DFT results

| formula | symmetry | system | method | result |
|---|---|---|---|---|
| Br$_5$ILi$_2$Te | No. 8 | uniaxial [100] strain of +2%, laterally clamped | PET-OMat-S+D3(BJ) (machine-learned potential) | lowest optical-branch frequency at the BZ center (negative for an imaginary mode) 55.20 cm^-1 |
| Hf$_2$Pb$_3$Zr | No. 65 | - | r2SCAN | lowest optical-branch frequency at the BZ center (negative for an imaginary mode) 48.52 cm^-1 |
| BiCd$_2$GaO$_6$ | No. 146 | - | r2SCAN | lowest optical-branch frequency at the BZ center (negative for an imaginary mode) 94.89 cm^-1 |
| CuGdGe$_2$Mn | No. 119 | - | r2SCAN | lowest optical-branch frequency at the BZ center (negative for an imaginary mode) 91.37 cm^-1 |
| Al$_3$Ru$_6$TaZr$_2$ | No. 65 | in the Zr$_2$TaRu$_6$In$_3$ lattice | r2SCAN | lowest optical-branch frequency at the BZ center (negative for an imaginary mode) 86.25 cm^-1 |
| Al$_5$O$_3$P$_3$ | No. 25 | - | HSE06 | lowest optical-branch frequency at the BZ center (negative for an imaginary mode) 93.34 cm^-1 |
| NiSiV | No. 12 | - | PBEsol | lowest optical-branch frequency at the BZ center (negative for an imaginary mode) 152.2 cm^-1; electron-phonon interaction constant lambda 0.359; average distance an electron travels between collisions at 300 K 3.755 nm |
| InIrMgTi | No. 216 | - | N12 | lowest optical-branch frequency at the BZ center (negative for an imaginary mode) 140.6 cm^-1; optical birefringence (extraordinary minus ordinary) 0.000 |
| AgHS | No. 39 | ε$_{biax}$ = +1.5% in the (100) plane | HSE06+D3 | lowest optical-branch frequency at the BZ center (negative for an imaginary mode) 47.95 cm^-1 |
| Al$_4$AsSb$_3$ | No. 25 | - | r2SCAN+D4 | lowest optical-branch frequency at the BZ center (negative for an imaginary mode) 65.71 cm^-1 |
| Ga$_4$HfSb$_4$Sc$_3$ | No. 107 | in the HfTi$_3$Ga$_4$Sb$_4$ lattice | PET-MAD-S 1.6 (machine-learned potential) | lowest optical-branch frequency at the BZ center (negative for an imaginary mode) 59.43 cm^-1 |
| BaCuNiSi | No. 186 | - | PBEsol | lowest optical-branch frequency at the BZ center (negative for an imaginary mode) 37.94 cm^-1; ab-plane electron-phonon resistivity at 300 K 13.73 μΩ-cm; phonon-limited electrical resistivity ρ$_c$ at 300 K 144.5 μΩ-cm; electron-phonon interaction constant lambda 0.371; average distance an electron travels between collisions at 300 K 7.038 nm |
| Cr$_2$MoNb$_2$Ta | No. 65 | - | CHGNet 0.3.0 (machine-learned potential) | lowest optical-branch frequency at the BZ center (negative for an imaginary mode) 37.25 cm^-1 |
| InS$_3$Y | No. 36 | - | r2SCAN+D3(BJ) | lowest optical-branch frequency at the BZ center (negative for an imaginary mode) 39.49 cm^-1 |
| AuMgTiZn | No. 216 | - | LDA | lowest optical-branch frequency at the BZ center (negative for an imaginary mode) 125.9 cm^-1 |
| AsTe$_2$Y$_3$ | No. 164 | ε$_{biax}$ = +1.5% in the (0001) plane | HSE06 | lowest optical-branch frequency at the BZ center (negative for an imaginary mode) 82.21 cm^-1 |